Formula & Space group & System & Theory & Remark & Result \\
\hline
SrIrGe2 & R-3m & - & OFR2 & - & formation energy -0.56 eV/atom \\
W$_{2}$SiP & P4mm, No. 99 & - & r2SCAN & - & phonon-limited basal-plane resistivity at 300 K 12.58 micro-ohm cm; phonon-limited resistivity along the c axis at 300 K 11.41 micro-ohm cm; e-ph coupling constant 0.293; mean free path l$_{e}$ of conduction electrons at 300 K 11.83 nm \\
barium mercury fluoride (BaHgF$_{4}$) & P4/mmm, No. 123 & - & AK13 & doubtful & hole effective mass (harmonic mean over directions) 2.473 m_0 \\
W-Nb compound WNb & P2$_{1}$/m, No. 11 & fixed TaNb cell & r2SCAN & - & calculated band-gap energy 0.00 eV \\
Sr2AlGa3S4Se4 & Pm & - & r²SCAN+D4 & - & hole effective mass (harmonic mean over directions) 0.763 m_0; enthalpy of mixing ΔH$_{mix}$ from the Cccm end members SrGa$_{2}$S$_{2}$Se$_{2}$ and SrAl$_{2}$S$_{2}$Se$_{2}$ 0.826 meV per atom \\
orthorhombic CuSrO$_{2}$ & - & - & r2SCAN & - & net magnetic moment μ 0.25 μB/atom \\
Sn$_{2}$AsI & R-3m, No. 166 & fixed Pb$_{2}$AsI cell & LDA & - & D(E) averaged from about 0.2 eV below to about 0.2 eV above E$_{F}$ 0.118 states/eV per atom \\
SbInS$_{3}$ & R3c, No. 161 & - & HSE12s & - & calculated band-gap energy 1.77 eV \\